{"compound": "gaseous SiH2(NH2Me)", "method": "PBE0-D3(BJ)", "dipole moment of the molecule, μ [D]": 5.41, "highest occupied molecular orbital (HOMO) energy [eV]": -5.24, "theoretical frontier orbital energy gap [eV]": 4.40, "zero-point vibrational correction [kJ/mol]": 217.8, "S°_298 [J/(mol K)]": 303, "ω of the strongest IR band (harmonic) [cm⁻¹]": 1988}
{"compound": "non-crystalline HfO2 with 6.7 surface OH groups per square nanometer", "system": "reaction MoO2Cl2 → MoO2Cl* + Cl* at a full inhibitor layer of acetylacetone (enol) (bound by Hacac + OH* → C5H7O2* + H2O; 3.3 per nm²), less one molecule per cell,, 1.19 nm² supercell", "method": "r²SCAN+rVV10", "remark": "not checked against measurements; from a constrained structure, not a true saddle; one patch of a glass that a learned potential made; the top may be a constrained point on the way into the layer", "saddle-point energy relative to the isolated reactants [eV]": 0.05, "ΔETS = ETS(with inhibitor) − ETS(without inhibitor), best site on each surface [eV]": 1.79}
{"compound": "the reaction CHCHC* + O* → CCHC* + OH* on Rh(111)", "method": "r²SCAN+rVV10//rev-vdW-DF2", "remark": "the same calculation in rev-vdW-DF2 missed its lab check; the slab's lower magnetic state isn't used", "energy barrier measured from the isolated adsorbed reactants [eV]": 1.62}
{"compound": "model native oxide of W: a-WO3, 4.1 OH nm⁻²", "system": "reaction HfCp2Me2 → Hf(C5H5)2Me* + Me* (HfCp2Me2 = bis(cyclopentadienyl)dimethylhafnium), 1.46 nm² supercell", "method": "r²SCAN+rVV10", "remark": "not checked against measurements; one patch of a glass that a learned potential made", "reaction energy to the adsorbed products, relative to the separated reactants [eV]": -1.65}
{"compound": "monoclinic zirconia", "space_group": "No. 14", "system": "boron interstitial, at the lowest point of the migration energy curve", "method": "DFT (PBEsol)", "remark": "a rival form or path lies close; not checked against measurements", "trace of the relaxation volume tensor for q = +3, EF at the VBM [Å^3]": 3.3, "defect relaxation volume in charge state +3 at EF = E_CBM [Å^3]": 6.2}
{"compound": "second transition state in the aqueous cleavage of the Si-C bond of Si(OH)3-C≡CH (a cluster model of a low-k film, as made or after a plasma) by HF", "system": "3 further explicit waters, etchant at 1 mol/L, associative path; at this point: Si-C breaks and 2 H transfers", "method": "B3LYP-D4/C-PCM", "Si–C distance to the leaving group [Å]": 2.684, "imaginary-mode frequency νi (magnitude) [cm⁻¹]": 160}
{"compound": "aqueous [Cr(CH3N5)(OH)(H2O)4]²⁺", "system": "octahedral, quartet, ligand bound by 1 ring N, protonated at ring N; ligand, in any protonation state: 5-aminotetrazolate", "method": "B3LYP-D4/C-PCM with no outer waters", "bond length d(Cr–N) to the ligand's ring donor atom [Å]": 2.043, "length of the Cr–O(H) bond [Å]": 1.864, "shortest chromium–water bond length [Å]": 2.024, "longest Cr–water bond distance [Å]": 2.070}
{"compound": "gaseous Nb(SH)2⁻", "system": "quintet, anion of: bis(sulfanyl)niobium", "method": "B2GP-PLYP-D3(BJ)//ωB97X-D3(BJ)", "remark": "a ground state's spin is unsure", "triplet energy relative to the quintet (without ZPE) [eV]": 0.08}
{"compound": "gaseous WO(NMe2)⁺", "system": "singlet, cation of: (dimethylamido)oxotungsten", "method": "ωB97X-D3(BJ)", "remark": "a ground state's spin is unsure", "Hirshfeld partial charge on tungsten [e]": 0.84, "Hirshfeld partial charge on oxygen [e]": -0.19, "q_Hirshfeld(NMe2) [e]": 0.36}
{"compound": "gaseous SnMe(SiH3)", "system": "name: methyl(silyl)tin", "method": "ωB97M-V//ωB97X-D3(BJ)", "Sn 5p AO contribution to the excess-electron MO (optimized anion) [%]": 91, "H 1s AO contribution to the excess-electron MO (optimized anion) [%]": 6, "excess-electron orbital RMS radius (optimised anion) [Å]": 2.1}
{"compound": "the reaction Hf(NH)Cl4* → HfCl4* + NH* on Hf/N-terminated HfN(100)", "method": "r²SCAN+rVV10//rev-vdW-DF2", "remark": "this method puts whole depositions too far uphill; the program warned about an electronic state", "reaction energy with each species adsorbed separately [eV]": 1.05}
{"compound": "nitrogen atom bound to the bare cobalt(0001) surface", "system": "adsorbate surface density 1.19 × 10¹⁸ m⁻²", "method": "rev-vdW-DF2", "shortest bond from adsorbate N to surface Co [Å]": 1.76}
{"compound": "non-crystalline InGaZnO4 carrying 6.9 OH per nm² of surface", "system": "O atom (in CO2; bonded to C, and to 2 Zn of the surface) of reacted CO2 (turned into CHO3 (with OH from the slab, on In and Zn)), adsorbed at a surface density of 0.86 × 10¹⁴ per cm²", "method": "r²SCAN ΔSCF on r²SCAN+rVV10 geometries", "remark": "its lab check passed, but had no case like this; one small patch, and a learned potential made the glass; the surface is metastable, as it has a lower form; other products may be lower", "EB(O 1s) (adsorbate-free surface E_vac = 0, calibrated to one experimental line) [eV]": 537.08, "O 1s binding energy shift relative to the substrate peak [eV]": 2.53, "O 1s initial-state shift vs. the substrate line [eV]": 1.25, "final-state (screening) contribution to the O 1s binding energy shift from the substrate line [eV]": 1.28}
{"compound": "NH2NH* → NH2* + NH* on Mo(110)", "method": "r²SCAN+rVV10//rev-vdW-DF2", "remark": "not checked against measurements", "reaction energy with each species adsorbed separately [eV]": -2.47}
{"compound": "SiBr3N(CH3)2 adsorbed on Si-terminated C49-TiSi2(021) (axes a < c < b)", "method": "r²SCAN+rVV10//rev-vdW-DF2", "remark": "the same calculation in rev-vdW-DF2 missed its lab check on binding energies", "Gibbs adsorption energy within the harmonic approximation at 200 °C and 10 Pa [eV]": 0.69, "Gibbs adsorption energy within the harmonic approximation at 300 °C and 10 Pa [eV]": 0.97, "Gibbs adsorption energy within the harmonic approximation at 400 °C and 10 Pa [eV]": 1.26}
{"compound": "gaseous CrOCl2", "system": "name: dichlorooxochromium", "method": "ωB97M-V//ωB97X-D3(BJ)", "remark": "spin-contaminated", "chlorine 3p content of the orbital vacated by vertical electron removal [%]": 58, "chromium 3d content of the orbital vacated by vertical electron removal [%]": 39, "hole-orbital RMS radius (vertical ionisation) [Å]": 1.8}